Calculated properties

| compound | space group | method | atomic volume [Å^3/atom] |
|---|---|---|---|
| Zn₂Hg₂CdSe₅ | Imm2 | PBEsol | 26.0 |